Simulation summary

The etch step (*O)3SiF + HF(g) + H2O(g) → (*O)2SiF2 + *OH + H2O(g) (HF breaking the Si-O back bond, with H2O as the proton's relay) on amorphous SiO₂ surface with 4.1 OH nm⁻² (at a site where one Si atom starts bonded to F at 1.59, O at 1.60, O at 1.62, O at 1.63 Å, 1.45 nm² cell) was studied in r²SCAN+rVV10 (remark: one patch of a glass that a learned potential made; one site of one small amorphous model; the reference surface relaxed to a lower form; the surface is metastable, as it has a lower form), where its bond distance of the new Si–F bond in the final state equals 1.57 angstrom and its bond distance of the new O–H bond in the final state equals 0.96 angstrom.
Within r²SCAN+rVV10, the etch step (*Si)2(*SiF)SiF + F2(g) → (*Si)(*SiF)SiF2 + *SiF (F2 breaking the Si-Si back bond; doped with As; As in place of a subsurface Si, two bonds from the site) on F-Si(100) surface (2×1, 1 F on each dimer atom) (1.18 nm² cell) (remark: a state is metallic, and so sensitive to the k-mesh; for very heavy doping, and the dopant's effect is uncertain by about 0.1 eV) is found to have a length of the new Si-F bond in the product (shorter of two) of 1.58 Å and a length of the new Si-F bond in the product (longer of two) of 1.63 Å.